First-principles data

Within r2SCAN+rVV10, Cl5GeRb (space group Imm2, orthorhombic) is found to have an electron effective mass along the a axis of 0.56 mₑ, an electron effective mass along b of 2.1 mₑ and an electron effective mass along the c axis of 5.1 mₑ.
Within r2SCAN+U, CaO8Sb2V (space group Cmmm, orthorhombic) is found to have an electron effective mass along the a axis of 0.48 mₑ, an electron effective mass along b of 0.69 mₑ and an electron effective mass along the c axis of 0.76 mₑ.
CaGe2O6Sn (space group C2/c, monoclinic) was studied in DFT-r2SCAN, where its m_e* at 4° from c equals 0.59 mₑ, its electron effective mass along b equals 1.9 mₑ and its electron effective mass m* along a direction tilted 4° from the reciprocal axis a* equals 2.0 mₑ.
K3HoBi2Se6 (space group C2/m) was studied in r2SCAN+rVV10, where its electron effective mass along the a axis equals 0.34 mₑ, its electron effective mass along b equals 0.35 mₑ and its m_e* (⊥ ab) equals 9.2 mₑ.
AgF6RbTl (space group C2, monoclinic) was studied in DFT-r2SCAN, where its electron mass 9° off the [101] direction equals 28 mₑ and its electron effective mass along b equals 33 mₑ.
RbPbMnBr5 (space group C2/c) was studied in r2SCAN+U+rVV10, where its conduction-band effective mass at 5° from the normal to the (001) plane equals 1.8 mₑ, its electron effective mass along b equals 1.9 mₑ and its electron effective mass along a direction 5° from [100] equals 2.1 mₑ.
Within r2SCAN+rVV10, C8H10K4O13 (space group C2) is found to have a m_e* at 9° from c of 6.4 mₑ, an electron effective mass along b of 10 mₑ and an electron effective mass m* along a direction tilted 9° from the reciprocal axis a* of 20 mₑ.
Within DFT-r2SCAN, AgBi2CuO2S2 (space group P-4m2, tetragonal) is found to have a m_n* parallel to the (001) plane of 0.25 mₑ and an electron effective mass along the c axis of 0.59 mₑ.
CaSe4Y2 (space group Cmcm, orthorhombic) was studied in r2SCAN+rVV10, where its electron effective mass along the a axis equals 0.28 mₑ, its electron effective mass along b equals 0.88 mₑ and its electron effective mass along the c axis equals 1.7 mₑ.
Within r2SCAN+rVV10, C14H8N6S2 (space group P-1) is found to have an electron effective mass m* along a direction tilted 23° from the reciprocal axis a* of 4.0 mₑ, a conduction-band effective mass at 15° from the normal to the (001) plane of 4.8 mₑ and an electron mass 18° off the [110] direction of 12 mₑ.
Br6HgSn2 (space group C2/m, monoclinic) was studied in r2SCAN+rVV10, where its electron effective mass along b equals 0.96 mₑ, its electron mass 26° off the [101] direction equals 1.0 mₑ and its electron mass 2° off the [10−1] direction equals 2.2 mₑ.
GaO6OsSr (space group P312, trigonal) was studied in DFT-r2SCAN, where its m_n* parallel to the (001) plane equals 2.1 mₑ and its electron effective mass along the c axis equals 17 mₑ.
As2H3NaO7 (space group C2/m, monoclinic) was studied in DFT-r2SCAN, where its conduction-band effective mass at 16° from the normal to the (001) plane equals 0.52 mₑ, its electron effective mass along b equals 0.56 mₑ and its electron effective mass along a direction 16° from [100] equals 0.57 mₑ.
Within r2SCAN+U+rVV10, F6InSnV (space group P1, triclinic) is found to have an electron effective mass along the c axis of 8.7 mₑ.
CaCs2H4 (space group I4/mmm, tetragonal) was studied in DFT-r2SCAN, where its m_n* parallel to the (001) plane equals 0.48 mₑ and its electron effective mass along the c axis equals 15 mₑ.
BaBr8Co2Cs (space group P-1, triclinic) was studied in r2SCAN+U+rVV10, where its electron effective mass along the a axis equals 20 mₑ.